DFT results

Zr2VTe4 (C2/m), (110) surface, 11.2 Å film
functional: DFT-PBEsol
surface formation energy: 0.83 J/m²

V2MoPd (P4/nmm)
functional: hybrid DFT (HSE06)
remark: doubtful: the average over energy may be far from the value at the Fermi level itself, and can even change the other way
electronic density of states near the Fermi level (within about 0.4 eV): 0.534 states/eV per atom

L12 ZrPt3 (Pm-3m), (111) surface, 4.6 Å thin film
functional: DFT-PBEsol
surface formation energy: 2.01 J/m²

CaLaNi4In2 (Pmm2), neutral Ni-on-Ca antisite, cell size N_atoms = 32
functional: DFT (r2SCAN)
avg. 1NN radial relaxation around the defect (+ outward, − inward): -0.127 Å
largest displacement of a host atom: 0.345 Å

TaWS2Se2, 2D form
functional: DFT (LDA)
remark: doubtful
work function Φ: 5.95 eV

Ti4CrGe3 (I4/mcm)
functional: hybrid DFT (HSE06)
remark: doubtful: it includes the strain energy of another functional's geometry
formation enthalpy: -0.51 eV/atom

Ge4SSe2Te (Pm), 2D form, number of layers: 2
functional: r2SCAN+rVV10
cleaving energy: 0.49 J/m²

Sc5Ir4Pd (P4/mmm), (110) surface, 8.9 Å thin film
functional: optB86b-vdW
remark: doubtful
electronic density of states near the Fermi level (within about 0.2 eV): 0.624 states/eV per atom

LaIrO4 (P2_1/c), (001) surface, 3.7 Å thin film
functional: hybrid DFT (HSE06)
computed minimum direct band gap: 2.182 eV

Y3Zr3TaN8 (R-3m), neutral Ta-on-Zr antisite, 30 atoms per supercell, pure elements as reference
functional: hybrid DFT (HSE06)
remark: doubtful: it includes the strain energy of another functional's geometry
E_f: 1.69 eV

RuNi3Si8 (Fmmm), neutral Ni self-interstitial, 24 atoms per supercell, pure elements as reference
functional: DFT (r2SCAN)
E_f: 0.29 eV

ZrIr2In (I4/mmm), (100) surface, 8.6 Å thin film
functional: DFT (LDA)
electronic density of states near the Fermi level (within about 0.2 eV): 0.481 states/eV per atom

SnCd2HgSe4 (I-4)
functional: PET-MAD-S 1.6 (machine-learned potential)
maximum phonon frequency at Γ (simulation cell): 172.4 cm⁻¹
energy relative to the composition-weighted average of SnHg3Se4 and SnCd3Se4 in their I-42m forms: 1.183 meV per atom

W2NiP3 (C2/m), (100) surface, 18.2 Å thin film
functional: DFT-PBEsol
work function Φ: 4.69 eV

Mn2FeGa (F-43m), (110) surface, 4.0 Å thin film
functional: DFT-PBEsol
surface formation energy: 2.58 J/m²

InCrO2 (R-3m)
functional: DFT-PBEsol
remark: without LO-TO splitting
maximum zone-center phonon frequency (no LO-TO splitting): 507 cm⁻¹